First-principles data

When cesium actinium plutonium oxide (Cs2AcPu2O7) (P1) is calculated with r2SCAN, the E_form is -2.96 eV/atom. When rubidium lead nickel fluoride (Rb3PbNi2F9) (P-3m1) is calculated with r2SCAN+U, the E_form is -2.65 eV/atom. We ran r2SCAN on zirconium iron germanide (ZrFeGe2) (Pbam) and found that its E_form is -0.48 eV/atom. We ran r2SCAN on Ba3YZr2O9 (P-3m1) and found that its E_form is -3.38 eV/atom. We ran r2SCAN on rubidium lead uranium oxide (Rb2PbUO6) (Fm-3m) and found that its E_form is -2.27 eV/atom. We ran r2SCAN on CaGeSi (R-3m) and found that its E_form is -0.48 eV/atom. We ran r2SCAN on actinium neptunium oxide (AcNpO5) (Immm) and found that its E_form is -3.09 eV/atom. When intermetallic Ni3Ir2Zn2 (C2/m) is calculated with r2SCAN, the E_form is -0.09 eV/atom.